Simulation summary

With ωB97M-V/SMD//B3LYP-D4, we obtain for the first transition state for hydrolysis of the In-Sb bond of the InSb cluster model In(OH)₂(H₂O)-SbH₂ in aqueous solution (3 further explicit waters, in pure water, hydrolysis; at this point: 2 H transfers) a WBI(In–Sb_leaving) of 0.76, an IAO-derived charge of the indium center of 1.36 e and an IAO charge on the leaving Sb of 0.35 e.

Calculations on the third transition state in the aqueous cleavage of the In-Sb bond of In(OH)2(H2O)-SbH2 (a cluster model of InSb) by HCl (3 further explicit waters, etchant at 1 mol/L, its parts already together, a path on which the metal first binds the new group; at this point: In-Sb breaks) with ωB97M-V/SMD//B3LYP-D4 (remark: the vibrations don't confirm a saddle) yield a WBI(In–Sb_leaving) of 0.26, an IAO-derived charge of the indium center of 1.41 e and an IAO charge on the leaving Sb of 0.43 e.

With ωB97M-V/SMD//B3LYP-D4, we obtain for InCl₂(H₂O)-SbH₂ (solvent: water) (dash indicates the target bond, before onset of attack) a WBI(In–Sb_leaving) of 1, an IAO-derived charge of the indium center of 0.97 e, an IAO charge on the leaving Sb of 0.18 e, a highest occupied MO energy of -8.753 eV and an E_LUMO (possibly a diffuse state) of 0.060 eV.

Calculations on the aqueous In–Sb cleavage intermediate of In(OH)₂(H₂O)-SbH₂ (cluster model for InSb) with OH⁻ as the attacking species (3 further explicit waters, etchant at 1 mol/L, hydrolysis; at this point: with the bond broken and no new group other than water on the metal) with ωB97M-V/SMD//B3LYP-D4 yield a WBI(In–Sb_leaving) of 0.06, an IAO-derived charge of the indium center of 1.56 e and an IAO charge on the leaving Sb of -0.51 e.